First-principles data

* orthorhombic LaNiGa2 (space group Cmmm, #65), at 3 GPa: r²SCAN lattice parameter along the a axis 4.186 angstrom, lattice constant b 17.43 angstrom, c 4.188 angstrom, crystallographic density D_x 7.326 g/cc, nearest-neighbor distance averaged over all atoms 2.607 angstrom, d_min(La–first shell) 3.191 angstrom
* Zn2AsBr (space group R3m): PBE+D3(BJ) lattice parameter along the a axis 4.125 angstrom, c 20.36 angstrom, crystallographic density D_x 4.742 g/cc, nearest-neighbor distance averaged over all atoms 2.440 angstrom
* rhombohedral ordered CoGe0.125Si0.875 (space group R3, #146): GGA-PBE lattice parameter along the a axis 6.293 angstrom, c 15.48 angstrom, crystallographic density D_x 6.951 g/cc, nearest-neighbor distance averaged over all atoms 2.319 angstrom
* rutile (TiO2), +3.6% biaxial strain in the (001) plane: GGA-PBEsol lattice parameter along the a axis 4.760 angstrom, c 2.885 angstrom, crystallographic density D_x 4.058 g/cc, nearest-neighbor distance averaged over all atoms 1.942 angstrom, d_min(Ti–first shell) 1.942 angstrom, distance from titanium to the furthest atom in its first coordination sphere 2.066 angstrom; vs expt.: unstrained TiO2 (rutile, P42/mnm): a = 4.584, c = 2.953 Å, density = 4.25 g/cm³
* rhombohedral K2TlV3F12 (space group R-3m, #166): PBE+U lattice parameter along the a axis 7.639 angstrom, c 18.45 angstrom
* trigonal Hg3STe2 (space group P3m1, #156), +0.75% uniaxial strain along [0001]: GGA-PBEsol lattice parameter along the a axis 4.454 angstrom, c 11.03 angstrom, crystallographic density D_x 7.795 g/cc, nearest-neighbor distance averaged over all atoms 2.686 angstrom, d_min(S–first shell) 2.541 angstrom, distance from sulfur to the furthest atom in its first coordination sphere 2.660 angstrom
* tetragonal Ca7Fe4Ge13 (space group P4/m, #83): GGA-PBE lattice parameter along the a axis 10.42 angstrom, c 4.361 angstrom
* rhombohedral ordered Hf0.5Zr0.5O2 (space group R-3m, #166): GGA-PBEsol lattice parameter along the a axis 3.572 angstrom, c 17.50 angstrom, crystallographic density D_x 8.598 g/cc, nearest-neighbor distance averaged over all atoms 2.182 angstrom, d_min(O–first shell) 2.179 angstrom, distance from oxygen to the furthest atom in its first coordination sphere 2.197 angstrom
* TiSiC2 (space group Cm), -2.4% biaxial strain in the (001) plane: GGA-PBE lattice parameter along the a axis 35.98 angstrom, lattice constant b 3.132 angstrom, c 5.714 angstrom, crystallographic density D_x 3.614 g/cc, nearest-neighbor distance averaged over all atoms 1.912 angstrom, d_min(C–first shell) 1.839 angstrom
* rhombohedral ordered In0.25Ga0.5Al0.25Sb (space group R3m, #160), +1.5% uniaxial strain along [0001]: r²SCAN lattice parameter along the a axis 4.407 angstrom, c 44.00 angstrom, crystallographic density D_x 5.173 g/cc, nearest-neighbor distance averaged over all atoms 2.695 angstrom, d_min(Ga–first shell) 2.672 angstrom, distance from gallium to the furthest atom in its first coordination sphere 2.695 angstrom
* HfAgGa2 (space group P4/mmm), -3% biaxial strain in the (001) plane: r²SCAN lattice parameter along the a axis 4.051 angstrom, c 4.034 angstrom, crystallographic density D_x 10.68 g/cc, nearest-neighbor distance averaged over all atoms 2.858 angstrom, d_min(Hf–first shell) 2.858 angstrom, distance from hafnium to the furthest atom in its first coordination sphere 2.864 angstrom
* MgScAlO4 (space group R3m): GGA-PBEsol lattice parameter along the a axis 3.242 angstrom, c 24.84 angstrom, crystallographic density D_x 3.531 g/cc, nearest-neighbor distance averaged over all atoms 1.929 angstrom, d_min(Mg–first shell) 1.949 angstrom, distance from magnesium to the furthest atom in its first coordination sphere 1.979 angstrom